Computed values

Compound, Space group, Case, Theory, Remark, Result
rhombohedral KRhTe2, "R-3m, No. 166", "point defect Te_Rh^×, 28-atom cell, chemical potentials of the pure elements", r2SCAN, -, E_f 2.34 eV
trigonal Pb3SSe2, "P-3m1, No. 164", -, r2SCAN, -, a 4.321 Å; lattice parameter c 10.58 Å; mass density 7.878 g/cm³; avg. NN distance rNN 3.043 Å; shortest interatomic contact 3.005 Å
TiVCrMn, P4mm, "(110) surface, 6.1 Å film", vdW-DF2, doubtful, near-EF spin polarization -19.45 %; largest single-site spin moment (m_max) 2.416 μ_B
Zr4MoIn3, P4/mmm, "neutral Zr-on-Mo antisite, 32-atom cell", HSE06, -, average DOS within approximately ±0.4 eV of the Fermi level 0.536 states/eV per atom